r2SCAN+U+rVV10 predicts that Co2(TeO3)Cl2 in P21/m has a density of 4.59 g/cm³.
r2SCAN meta-GGA predicts that CaMg<sub>2</sub>CdS<sub>4</sub> in #31 has a net moment of 0.00 μB per atom.